{"formula": "monoclinic AgF6Pt", "sg": "C2/c, #15", "xc": "DFT (r2SCAN)", "electron mass (at 20° from [101]) [m_e]": 3.1}
{"formula": "TlPtF6", "sg": "R-3", "xc": "DFT (r2SCAN)", "shear modulus [GPa]": 9.4, "Young's modulus [GPa]": 24.2, "Poisson ratio": 0.29, "density [g/cm³]": 6.65, "hydrostatic bulk modulus [GPa]": 17.5, "universal anisotropy index": 3.4}
{"formula": "WNi5Cu2", "sg": "I4/mmm", "xc": "DFT (r2SCAN)", "states at Fermi level with spin-orbit coupling [per eV per atom]": 0.84, "cohesive energy with spin-orbit coupling [eV/atom]": 4.78}
{"formula": "MgNiO2", "sg": "R-3m", "xc": "r2SCAN+U", "shear modulus [GPa]": 121, "Young's modulus [GPa]": 300, "Poisson ratio": 0.24, "density [g/cm³]": 5.18, "hydrostatic bulk modulus [GPa]": 189, "universal anisotropy index": 0.00}